Within r2SCAN, Rh5Zn4Sn (No. 123) is found to have a volume of 14 Å³/atom.
Within r²SCAN+rVV10, CsYMnSe3 (Cmcm) is found to have a volume of 30 Å³/atom.